formula & case & theory & remark & result \\
\hline
C at the coincidence interface of Ru(0001) with Ti(0001) & most stable site, one solute atom per 1.01 nm², matched at 16:13 surface cells, rotated by 13.9°, Ti strained by 2.2% and 2.2% & r2SCAN & an idealized interface, with no sites tried inside the Ti; a lower, rearranged form isn't counted & shortest C–Ru interatomic distance involving the solute 2.04 Å; shortest C–Ti interatomic distance involving the solute 2.17 Å; volume of the Voronoi polyhedron around the C solute 10.1 Å^3 \\
carbon segregated at the Ru(0001)∥Ta-terminated WC-type TaN(0001) coincidence interface & most stable site, solute coverage 1 atom per 1.01 nm², 16:13 coincidence cell, 13.9° rotation, TaN strained 2.2% and 2.2% & r2SCAN & an idealized interface, with no sites tried inside the TaN & shortest C–Ru interatomic distance involving the solute 2.02 Å; shortest C–Ta interatomic distance involving the solute 2.23 Å; Bader partial charge of the C impurity atom -1.34 e; volume of the Voronoi polyhedron around the C solute 10.2 Å^3 \\
C solute at the (11-24)[1-100] symmetrical tilt grain boundary in hcp Ru & most favorable segregation site, 1 solute per 0.65 nm² & r2SCAN & - & shortest C–Ru interatomic distance involving the solute 1.95 Å; Bader partial charge of the C impurity atom -0.76 e; volume of the Voronoi polyhedron around the C solute 10.3 Å^3 \\